DFT results

Crystal, Space group, Case, Method, Remark, Tensile stress (true) at 7.5% extension [GPa], Tensile stress (true) at 8.8% extension [GPa], Tensile stress (true) at 10% extension [GPa], Tensile stress (true) at 11.1% extension [GPa], Tensile stress (true) at 12.5% extension [GPa], Tensile stress (true) at 15% extension [GPa]
ruthenium (Ru), P6_3/mmc, under [2-1-13] uniaxial tensile stress, r2SCAN, past the first instability in r2SCAN, 28.6, 30.6, 31.9, 32.1, 31.6, 25.7